Calculated properties

Within HSE06 with spin–orbit coupling, the GaSb₀.₆₈₇₅As₀.₃₁₂₅/In₀.₁₂₅Al₀.₈₇₅As₀.₄₃₇₅Sb₀.₅₆₂₅ heterojunction on a (001) GaSb substrate is found to have a hole barrier from the first layer into the second of 0.473 eV and a calculated first layer's gap of 0.300 eV.
Within a dielectric-dependent hybrid with spin–orbit coupling, the Na₀.₅K₀.₅TaO₃/Na₀.₅K₀.₅SbO₃ heterojunction on a (001) LaGa₀.₂₅Sc₀.₇₅O₃ substrate is found to have a hole barrier from the first layer into the second of 0.245 eV, a calculated first layer's gap of 3.80 eV and a calculated second layer's gap of 1.76 eV.
Within a dielectric-dependent hybrid with spin–orbit coupling, the KNbO₃/YIn₀.₅Sc₀.₅O₃ heterojunction on a (001) Ba₀.₅Sr₀.₅TiO₃ substrate is found to have a hole barrier from the first layer into the second of 0.177 eV, a calculated first layer's gap of 2.94 eV and a calculated second layer's gap of 6.50 eV.
PbHf0.25Sn0.75O3/BaSn0.5Ge0.5O3 on PbHf0.25Sn0.75O3(001) was studied in a dielectric-dependent hybrid with spin–orbit coupling, where its hole barrier from the first layer into the second equals 0.650 eV, its calculated first layer's gap equals 3.80 eV and its calculated second layer's gap equals 1.74 eV.
the Cd₀.₈₁₂₅Zn₀.₁₈₇₅Se/InP heterojunction on a (110) InP substrate was studied in HSE06 with spin–orbit coupling, where its hole barrier from the first layer into the second equals -0.287 eV, its calculated first layer's gap equals 1.46 eV and its calculated second layer's gap equals 1.38 eV.
Within a dielectric-dependent hybrid with spin–orbit coupling, AgTaO3/BaSnO3 on PrScO3(001) is found to have a hole barrier from the first layer into the second of 1.11 eV, a calculated first layer's gap of 3.17 eV and a calculated second layer's gap of 3.55 eV.
the SrGeO₃/CaSnO₃ heterojunction on a (001) SrTiO₃ substrate was studied in a dielectric-dependent hybrid with spin–orbit coupling, where its hole barrier from the first layer into the second equals 0.770 eV, its calculated first layer's gap equals 2.21 eV and its calculated second layer's gap equals 5.19 eV.
β-In0.5Ga1.5O3/β-Al0.25In0.25Ga1.5O3 on β-Al0.25In0.25Ga1.5O3(−201) was studied in a dielectric-dependent hybrid with spin–orbit coupling (remark: this method failed a lab check: barrier for holes), where its hole barrier from the first layer into the second equals 0.157 eV.
the LaScO3/Bi0.5La0.5LuO3 heterojunction on a (001) Bi0.5La0.5LuO3 substrate was studied in a dielectric-dependent hybrid with spin–orbit coupling, where its hole barrier from the first layer into the second equals -0.657 eV, its calculated first layer's gap equals 5.95 eV and its calculated second layer's gap equals 3.99 eV.
β-Al0.25In0.25Ga1.5O3/β-Al0.25Ga1.75O3 on β-Al0.5In0.25Ga1.25O3(−201) was studied in a dielectric-dependent hybrid with spin–orbit coupling (remark: this method failed a lab check: barrier for holes), where its hole barrier from the first layer into the second equals 0.0927 eV.
Within a dielectric-dependent hybrid with spin–orbit coupling, the Bi0.5La0.5LuO3/LaLuO3 heterojunction on a (001) Bi0.5La0.5LuO3 substrate is found to have a hole barrier from the first layer into the second of 0.363 eV, a calculated first layer's gap of 3.99 eV and a calculated second layer's gap of 6.58 eV.
the BaTiO₃/Sr₀.₅Ba₀.₅TiO₃ heterojunction on a (001) SrTiO₃ substrate was studied in a dielectric-dependent hybrid with spin–orbit coupling, where its hole barrier from the first layer into the second equals 0.0175 eV, its calculated first layer's gap equals 3.20 eV and its calculated second layer's gap equals 3.30 eV.
the Ge₀.₉₀₆₂₅Si₀.₀₉₃₇₅/Hg₀.₁₂₅Zn₀.₆₈₇₅Cd₀.₁₈₇₅S heterojunction on a (110) GaAs substrate was studied in HSE06 with spin–orbit coupling, where its hole barrier from the first layer into the second equals 1.91 eV, its calculated first layer's gap equals 0.745 eV and its calculated second layer's gap equals 2.28 eV.
Within a dielectric-dependent hybrid with spin–orbit coupling, the Ba₀.₅Ca₀.₅Hf₀.₂₅Sn₀.₇₅O₃/KNb₀.₅Ta₀.₅O₃ heterojunction on a (001) Ba₀.₅Pb₀.₅TiO₃ substrate is found to have a hole barrier from the first layer into the second of -0.480 eV, a calculated first layer's gap of 5.34 eV and a calculated second layer's gap of 3.32 eV.
Within HSE06 with spin–orbit coupling, the Ga₀.₇₅Al₀.₂₅N/Al₀.₉₃₇₅In₀.₀₆₂₅N heterojunction on a (0001) GaN substrate (remark: this method failed a lab check: barrier for holes) is found to have a hole barrier from the first layer into the second of 0.340 eV.
the β-Al₀.₂₅In₀.₅Ga₁.₂₅O₃/β-AlGaO₃ heterojunction on a (010) β-Ga₂O₃ substrate was studied in a dielectric-dependent hybrid with spin–orbit coupling (remark: this method failed a lab check: barrier for holes), where its hole barrier from the first layer into the second equals 0.136 eV.